First-principles data

## PdPtGa (Pnma)
DFT (r2SCAN) results
states at the Fermi level per eV per atom of its element (Pd 4d): 0.35
states at the Fermi level per eV per atom of its element (Pt 5d): 0.35
states at the Fermi level per eV per atom of its element (Ga 4s): 0.076
states at the Fermi level per eV per atom of its element (Ga 4p): 0.33

## AcAuSbH (P3m1)
r2SCAN shifted to the HSE06 gap results
refractive index at long wavelengths: 4.00
electronic permittivity: 16.0
refractive index at 589 nm: 4.39
birefringence at long wavelengths: 0.266
birefringence at 589 nm: 0.313
onset of direct absorption at 1 per μm: 1.23 eV

## Gd2W2O9 (P-1)
DFT (r2SCAN) results
sizes of spin moments (with spin-orbit coupling, Gd): 6.86 μB

## Pd3Ag5 (Cmmm)
DFT (r2SCAN) results
remark: metallic, and in good metals electrons carry most of the heat
bulk over shear modulus: 3.44
longitudinal sound speed: 4.06 km/s
transverse sound speed: 1.86 km/s
mean sound speed: 2.09 km/s
Debye temperature: 246 K
minimum lattice thermal conductivity: 0.67 W/(m K)

## Sc3O2Se2 (C2/m)
DFT (r2SCAN) results
elastic constant (C46): -9.7 GPa

## PbCd2Ni2O6 (C2/m)
r2SCAN+U results
electron mass (at 9° from [10−1]): 0.25 m_e
electron mass (across that direction): 0.27 m_e

## LiPb2US5 (Cmc21)
r2SCAN+rVV10 results
magnetic moment: 0.00 μB per atom

## Ba2IrAl2 (R-3m)
DFT (r2SCAN) results
plasma frequency: 3.08 eV
rms Fermi velocity: 4.65 ×10⁵ m/s
resistivity times mean free path: 29.6 ×10⁻¹⁶ Ω m²
lowest plasma frequency: 0.59 eV
highest plasma frequency: 3.75 eV
resistivity times mean free path along best axis: 20.3 ×10⁻¹⁶ Ω m²

## BaRhGa4 (Pmma)
DFT (r2SCAN) results
interband ε2 (3 eV): 14
interband ε2 (5 eV): 7.7

## NaYSn2Br8 (P2/m)
r2SCAN+rVV10 results
energy above hull: 37 meV/atom
cohesive energy: 3.41 eV/atom
density: 4.14 g/cm³
formation energy with spin-orbit coupling: -1.382 eV/atom

## Na6CoBr8 (R-3m)
r2SCAN+U+rVV10 results
hole mass (in the ab plane): 3.0 m_e
hole mass (along c): 2.9 m_e

## LaPd2Bi2 (P4/nmm)
r2SCAN+rVV10 results
resistivity times mean free path along worst axis: 30.0 ×10⁻¹⁶ Ω m²

## ZrPdPtAl (F-43m)
DFT (r2SCAN) results
volume: 16.6 Å³ per atom

## Pd2CuP (Pnma)
DFT (r2SCAN) results
states at the Fermi level per eV per atom of its element (Pd 4d): 0.26
states at the Fermi level per eV per atom of its element (Cu 3d): 0.13
states at the Fermi level per eV per atom of its element (P 3p): 0.44

## C8H10CdClN5O2S2 (P21)
r2SCAN+rVV10 results
nearest neighbours (Cd–N): 2.30 Å
nearest neighbours (H–Cl): 2.30 Å

## HfZn11Al (C2/m)
DFT (r2SCAN) results
quadrupole coupling size (Al): 1.65 MHz
highest NQR line (Al): 0.494 MHz